* ZrHfCN (P3m1, no. 156): GGA-PBE resistivity times mean free path, ρλ (in the basal plane) 21.60 10⁻¹⁶ Ω m², resistivity times mean free path, ρλ (along c) 8.393 10⁻¹⁶ Ω m²
* NiAl2 (P-3m1, no. 164): GGA-PBEsol resistivity times mean free path, ρλ (in the basal plane) 9.607 10⁻¹⁶ Ω m², resistivity times mean free path, ρλ (along c) 8.805 10⁻¹⁶ Ω m²
* breithauptite (NiSb) (P63/mmc): GGA-PBEsol resistivity times mean free path, ρλ (in the basal plane) 9.453 10⁻¹⁶ Ω m², resistivity times mean free path, ρλ (along c) 10.37 10⁻¹⁶ Ω m²
* TiW2 (I4/mmm): GGA-PBEsol resistivity times mean free path, ρλ (in the basal plane) 5.401 10⁻¹⁶ Ω m², resistivity times mean free path, ρλ (along c) 11.95 10⁻¹⁶ Ω m²
* hcp Zr: GGA-PBEsol resistivity times mean free path, ρλ (in the basal plane) 14.81 10⁻¹⁶ Ω m², resistivity times mean free path, ρλ (along c) 9.388 10⁻¹⁶ Ω m²
* In (I4/mmm, no. 139): GGA-PBE resistivity times mean free path, ρλ (in the basal plane) 7.337 10⁻¹⁶ Ω m², resistivity times mean free path, ρλ (along c) 7.880 10⁻¹⁶ Ω m²
* CdHf (P4/nmm, no. 129), in the unit cell of TiCd: GGA-PBE resistivity times mean free path, ρλ (in the basal plane) 11.32 10⁻¹⁶ Ω m², resistivity times mean free path, ρλ (along c) 20.15 10⁻¹⁶ Ω m²
* AgLi2 (P6/mmm, no. 191), in the unit cell of Li2Pt: GGA-PBEsol resistivity times mean free path, ρλ (in the basal plane) 9.111 10⁻¹⁶ Ω m², resistivity times mean free path, ρλ (along c) 9.114 10⁻¹⁶ Ω m²
* anti-CdI2-type Ti2O (P-3m1), at 2 GPa: GGA-PBEsol resistivity times mean free path, ρλ (in the basal plane) 22.18 10⁻¹⁶ Ω m², resistivity times mean free path, ρλ (along c) 10.52 10⁻¹⁶ Ω m²
* AlNbN2 (P3m1, no. 156), in the unit cell of NbVN2: GGA-PBE resistivity times mean free path, ρλ (in the basal plane) 15.22 10⁻¹⁶ Ω m², resistivity times mean free path, ρλ (along c) 12.82 10⁻¹⁶ Ω m²
* HfTiC2 (P4/mmm): GGA-PBE resistivity times mean free path, ρλ (in the basal plane) 26.16 10⁻¹⁶ Ω m², resistivity times mean free path, ρλ (along c) 23.60 10⁻¹⁶ Ω m², Poisson's ratio (Hill average) 0.206, longitudinal speed of sound in a polycrystal 7.261 km/s, transverse speed of sound in a polycrystal 4.420 km/s, elastic Debye temperature 643.5 K
* PdSTe (P3m1, no. 156), in the unit cell of HfSTe: PBE+D3(BJ) resistivity times mean free path, ρλ (in the basal plane) 66.95 10⁻¹⁶ Ω m², resistivity times mean free path, ρλ (along c) 48.57 10⁻¹⁶ Ω m²
* 3R-NbS2 (R3m, no. 160): vdW-DF-cx resistivity times mean free path, ρλ (in the basal plane) 10.36 10⁻¹⁶ Ω m², resistivity times mean free path, ρλ (along c) 59.42 10⁻¹⁶ Ω m²
* hcp Sr (P63/mmc, no. 194): GGA-PBEsol resistivity times mean free path, ρλ (in the basal plane) 41.62 10⁻¹⁶ Ω m², resistivity times mean free path, ρλ (along c) 19.91 10⁻¹⁶ Ω m²
* CdBi2 (P6/mmm): GGA-PBE resistivity times mean free path, ρλ (in the basal plane) 10.71 10⁻¹⁶ Ω m², resistivity times mean free path, ρλ (along c) 7.521 10⁻¹⁶ Ω m²
* β-tin Si: GGA-PBE resistivity times mean free path, ρλ (in the basal plane) 6.252 10⁻¹⁶ Ω m², resistivity times mean free path, ρλ (along c) 6.260 10⁻¹⁶ Ω m²